First-principles data

Task: estimate the r2SCAN+rVV10 result for the etch step *NbO + *F → NbOF(g) (the Nb is an adatom, and takes F from the terrace) on Nb(110) + 3.3 F nm⁻² (terrace) (1.23 nm² cell).
Answer: ZPE(TS) − ZPE(IS) -0.02 eV

Task: estimate the r2SCAN+rVV10 result for MoO₂Cl₂ on pristine hexagonal wurtzite ZnO(10-10) (coverage 0.75 per nm², intact) (remark: partly dissociated, with a bond stretched by over 18%; at best metastable, as a reacted form is lower in r2SCAN+rVV10).
Answer: shortest bond from adsorbate Cl to surface Zn 2.25 angstrom, shortest bond from adsorbate O to surface Zn 1.98 angstrom, shortest bond from adsorbate Mo to surface O 1.91 angstrom, largest adsorption-induced change in Mo-Cl bond length 0.477 angstrom and largest adsorption-induced change in Mo-O bond length 0.067 angstrom

Task: estimate the rev-vdW-DF2 result for CH3C(CH3)(O)NC(CH3)N adsorbed on Cu(111).
Answer: total net Bader charge summed over the adsorbate atoms -1.37 e, adsorption-induced work function change at a coverage of one adsorbate per 0.9 nm² -0.95 eV and maximum harmonic vibrational wavenumber of the adsorbate 3066 1/cm

Task: estimate the ωB97M-V/SMD//B3LYP-D4 result for the first intermediate in the aqueous cleavage of the Si-Ge bond of SiH2(GeH3)-GeH3 (a cluster model of SiGe) by F⁻ (3 further explicit waters, etchant at 1 mol/L, associative path; at this point: adduct).
Answer: Si-Ge Wiberg bond order (bond to the leaving group) 0.81, IAO atomic charge at the Si centre 0.55 e, IAO charge on the leaving Ge 0.04 e and Wiberg bond order of the new Si–F bond 0.26

Task: estimate the r2SCAN meta-GGA result for an unsupported nanowire of diameter 1.97 nm with its axis along [110], made of nickel disilicide in Fm-3m, #225 (89 atoms per repeat, as Ni30Si59) (remark: not checked against measurements).
Answer: excess energy with respect to bulk at 0 K with metallic nickel as the reference for surplus atoms 0.238 eV/atom and surface energy per nominal area at 0 K (excess atoms referenced to Ni metal) 1.44 J m-2

Task: estimate the r2SCAN+rVV10 result for a C atom (bonded to 3 H and C; one of 3 alike) of intact adsorbed tBuCOOH on amorphous Al₂O₃ with 7.2 OH groups/nm² (coverage 0.90 per nm²) (remark: one small patch, and a learned potential made the glass; the surface is metastable, as it has a lower form).
Answer: length of the C–H bond 1.09 angstrom, C-C bond distance 1.54 angstrom and z coordinate relative to the highest non-hydrogen atom of the slab without adsorbate 2.3 angstrom

Task: estimate the B3LYP-D4/C-PCM result for the first transition state in the aqueous cleavage of the Si-O bond of Si(OH)2F-OSiH3 (a cluster model of SiO2) by water (helped by H2PO4⁻) (3 further explicit waters, etchant at 1 mol/L, associative path; at this point: Si-O forms).
Answer: d(Si–O) for the bond to the leaving group 1.634 angstrom, absolute value of the imaginary frequency 140 1/cm, incipient Si–O bond length 2.276 angstrom and entering group–reaction centre–leaving group angle 80 degrees

Task: estimate the harmonic transition-state theory on optB88-vdW//rev-vdW-DF2 result for the reaction Cu(dmap)2* → Cu(CH3N(CH3)CH2C(CH3)O)(dmap)* + H* on Al-terminated θ-CuAl2(001) (dmap: 1-dimethylamino-2-propoxide) (remark: the same calculation in rev-vdW-DF2 missed its lab check on barriers; the barrier may be too low, as DFT didn't follow the whole path).
Answer: 200 °C forward rate constant, log10(k/s⁻¹) 2.2, 300 °C forward rate constant, log10(k/s⁻¹) 4.2, 400 °C forward rate constant, log10(k/s⁻¹) 5.6 and log10 of the reaction probability per gas-surface collision at 300 °C 0.0

Task: estimate the rev-vdW-DF2//r2SCAN+rVV10 result for a neutral C atom on P's site in pristine mixed-dimer-terminated InP(001)-2×4 (2.77 nm² cell) (remark: r2SCAN+rVV10 missed its lab check; a carrier lies partly on the slab's underside).
Answer: segregation energy from the seventh atomic layer to the third atomic layer (negative if favourable) -0.01 eV and segregation energy from the seventh atomic layer to the fifth atomic layer (negative if favourable) -0.07 eV

Task: estimate the B3LYP-D4/C-PCM result for the scission of the B–O bond in the borosilicate glass model cluster B(OH)₂-OSi(OH)₃ by aqueous HF₂⁻ (3 further explicit waters, etchant at 1 mol/L, associative path) (remark: this method missed its lab check; a lower path may exist).
Answer: ΔG at 25 °C from the lower to the upper of the two points defining the ωB97M-V barrier 36.3 kJ mol⁻¹

Task: estimate the r2SCAN meta-GGA result for an added Al atom in borophosphosilicate glass, 3 B + 2 P per 14 Si (charge +1, mean over cells) (remark: the glass is a bond-switching model).
Answer: Al Bader charge, initial configuration of migration 2.60 e, net spin moment at the start of migration 0 μB, distance between Al and the closest neighboring atom in the initial configuration for migration 1.70 angstrom and host strain energy at the start of the migration path 9.86 eV

Task: estimate the r2SCAN meta-GGA result for a single F-for-O substitution in an amorphous oxide with cation composition In:Ga:Zn = 2:3:1 (at an O site originally bonded to Ga at 1.87 Å, Ga at 2.04 Å, In at 2.26 Å, In at 2.41 Å, Fermi level at the conduction band minimum, against ½F2 and ½O2) (remark: a learned potential made the glass; not checked against measurements; one site in one model; may include the glass's own relaxation).
Answer: formation energy at charge +1 -0.82 eV

Task: estimate the ωB97M-V//ωB97X-D3(BJ) result for the gas-phase dissociative electron attachment e⁻ + Si(iBu)Cl2 → SiCl2 + iBu⁻ (remark: not checked against measurements).
Answer: thermochemical reaction threshold ΔE(0 K) 1.75 eV

Q: What does r2SCAN-D4//ωB97X-D3(BJ) give for H + MoCl₅ → HCl + MoCl₄ (abstraction, gas phase) (remark: the same calculation in ωB97M-V missed its lab check on transition metals' reaction enthalpies)?
A: The molar reaction enthalpy ΔrH at T = 298 K is -224.1 kJ mol⁻¹.

Q: What does r2SCAN-D4/SMD//B3LYP-D4 give for the aqueous reaction NH3 + Al(OH)2(NHAl(OH)2(H2O))(H2O) → Al(OH)2(NH2)(H2O) + Al(OH)2(NH2)(H2O) (undissociated molecules at 1 mol/L in pure water, no explicit solvent) (remark: checked against only a few measurements)?
A: The G(products) − G(reactants) at 25 °C is -57.5 kJ mol⁻¹.

Q: What does PBEsol ΔSCF on r2SCAN+rVV10 geometries give for a surface Ni atom (bonded to 6 Al and 4 Ni, and to C of the adsorbate; level with the adsorbate-free surface's top heavy atom) beside reacted Mo(CO)6 (split into C5MoO5 (on Al and Ni) and CO (on Ni)) on bare, unpassivated (110) NiAl (coverage 1.08 per nm²) (remark: its lab check passed, but had no case like this; other products may be lower)?
A: The EB(Ni 2p3/2) (EF = 0, calibrated to one experimental line) is 853.68 eV and the ΔBE(Ni 2p3/2) vs. the substrate peak is 0.81 eV.